Computed values

gaseous Zn(CF3), name: (trifluoromethyl)zinc by ωB97X-D3(BJ) → Zn partial atomic charge (Hirshfeld) 0.30 e, total Hirshfeld charge of the CF₃ fragment -0.30 e, Hirshfeld atomic spin population of zinc 0.76, Hirshfeld spin population on the CF3 ligand 0.24
gaseous ZnFI, name: fluoroiodozinc by ωB97X-D3(BJ) → Zn partial atomic charge (Hirshfeld) 0.56 e, F partial atomic charge (Hirshfeld) -0.37 e, I partial atomic charge (Hirshfeld) -0.19 e
gaseous ZnEt2(thf)⁺, doublet, cation of: diethyl(tetrahydrofuran)zinc by ωB97X-D3(BJ) → Zn partial atomic charge (Hirshfeld) 0.54 e, least positive Hirshfeld charge on one ethyl ligand -0.06 e, most positive Hirshfeld charge on one ethyl ligand 0.18 e, Hirshfeld charge on the tetrahydrofuran ligand 0.34 e, Hirshfeld atomic spin population of zinc 0.12, lowest Hirshfeld spin population on one ethyl ligand 0.18
gaseous ZnEt(NEt2)⁺, doublet, cation of: (diethylamido)(ethyl)zinc by ωB97X-D3(BJ) → Zn partial atomic charge (Hirshfeld) 0.58 e, Hirshfeld partial charge on the ethyl (Et) ligand -0.08 e, q_Hirshfeld(NEt2) 0.50 e, Hirshfeld atomic spin population of zinc 0.04, Hirshfeld spin population on the ethyl ligand -0.01, diethylamido ligand spin population (Hirshfeld) 0.96
gaseous ZnEtBr⁺, doublet, cation of: bromo(ethyl)zinc by ωB97X-D3(BJ) → Zn partial atomic charge (Hirshfeld) 0.68 e, Hirshfeld partial charge on the ethyl (Et) ligand 0.41 e, Br partial atomic charge (Hirshfeld) -0.09 e, Hirshfeld atomic spin population of zinc 0.18, Hirshfeld spin population on the ethyl ligand 0.73, Hirshfeld atomic spin population of bromine 0.08
gaseous ZnH(OEt)⁺, doublet, cation of: ethoxohydridozinc by ωB97X-D3(BJ) → Zn partial atomic charge (Hirshfeld) 0.67 e, partial charge (Hirshfeld) of the lone H on central Zn -0.06 e, Hirshfeld fragment charge of the ethoxido ligand 0.39 e, Hirshfeld atomic spin population of zinc 0.03, spin population (Hirshfeld) of the terminal hydrogen attached to the central zinc 0.00, ethoxy group spin population (Hirshfeld) 0.98
gaseous ZnEt(iPr)⁻, doublet, anion of: ethyl(isopropyl)zinc by ωB97X-D3(BJ) (remark: more diffuse functions might bind the anion more; the ion is at best metastable) → Zn partial atomic charge (Hirshfeld) 0.03 e, Hirshfeld partial charge on the ethyl (Et) ligand -0.51 e, q_Hirshfeld(iPr) -0.52 e, Hirshfeld atomic spin population of zinc 0.61, Hirshfeld spin population on the ethyl ligand 0.20, Hirshfeld spin population on the isopropyl ligand 0.18
gaseous Zn(NMe2)2⁺, doublet, cation of: bis(dimethylamido)zinc by ωB97X-D3(BJ) → Zn partial atomic charge (Hirshfeld) 0.65 e, minimum Hirshfeld charge of any NMe2 ligand -0.05 e, highest net Hirshfeld charge of any dimethylamide ligand 0.40 e, Hirshfeld atomic spin population of zinc -0.01, lowest spin population (Hirshfeld) on an individual dimethylamide ligand 0.14, highest sum of Hirshfeld atomic spin populations over one dimethylamido ligand 0.87
gaseous ZnCl(OH)⁻, doublet, anion of: chloro(hydroxo)zinc by ωB97X-D3(BJ) → Zn partial atomic charge (Hirshfeld) 0.01 e, Cl partial atomic charge (Hirshfeld) -0.55 e, Hirshfeld charge on the OH ligand -0.46 e, Hirshfeld atomic spin population of zinc 0.84, Hirshfeld atomic spin population of chlorine 0.09, Hirshfeld spin population on the hydroxo ligand 0.08
gaseous ZnMe(NSi2H6), name: (disilylamido)(methyl)zinc by ωB97X-D3(BJ) → Zn partial atomic charge (Hirshfeld) 0.56 e, Hirshfeld (stockholder) charge of the coordinated methyl group -0.19 e, Hirshfeld charge on the disilylamido ligand -0.36 e
gaseous ZnMe(OCH2CF3)⁺, doublet, cation of: methyl(2,2,2-trifluoroethoxo)zinc by ωB97X-D3(BJ) → Zn partial atomic charge (Hirshfeld) 0.63 e, Hirshfeld (stockholder) charge of the coordinated methyl group -0.03 e, Hirshfeld charge on the 2,2,2-trifluoroethoxo ligand 0.40 e, Hirshfeld atomic spin population of zinc 0.02, Hirshfeld spin on the Me ligand 0.00, Hirshfeld spin population on the 2,2,2-trifluoroethoxo ligand 0.98
gaseous ZnMe(NCO)⁺, doublet, cation of: (isocyanato)(methyl)zinc by ωB97X-D3(BJ) → Zn partial atomic charge (Hirshfeld) 0.71 e, Hirshfeld (stockholder) charge of the coordinated methyl group -0.04 e, Hirshfeld charge on the isocyanato ligand 0.33 e, Hirshfeld atomic spin population of zinc 0.03, Hirshfeld spin on the Me ligand 0.00, Hirshfeld spin population on the isocyanato ligand 0.97